Simulation summary

zinc-blende GeSi in F-43m, Au on Si's site, ordered model, charge +1, no free-carrier scattering, 1e20 defects/cm³; PBEsol (partly with r2SCAN force constants) + T-matrix and Boltzmann transport (remark: the same calculation in r2SCAN missed its lab check on dopants that give free carriers; rough, as its electronic state depends on the k-points; the real, disordered material conducts heat much less well; the force constants are rough); LTC at 300 K with the defect modelled solely by its mass difference ΔM 39.5 W m⁻¹ K⁻¹; lattice thermal conductivity κ_L at 300 K including only the force-constant perturbation of the defect 22.3 W m⁻¹ K⁻¹
amorphous In-Ga-O with In:Ga = 2:1, O atom (bonded to 2 In and 2 Ga; 3.32 Å from the defect) at an O vacancy (charge +2; the missing O was bonded to 2 In and 1 Ga; nearest metals Ga at 2.6 Å, In at 2.6 Å, In at 2.8 Å, In at 3.2 Å and In at 3.4 Å); DFT (r2SCAN) (remark: not checked against measurements; a learned potential made the glass; includes a lasting rearrangement of the glass; without the cell's charged background, about 0.2 eV higher per unit of positive charge; with the core hole its sign may differ); O 1s XPS binding energy shift (initial-state approximation) referenced to the mean of all O sites in the defect-free film 0.26 eV; initial-state O 1s core-level binding energy shift relative to the same atom in the defect-free structure -0.13 eV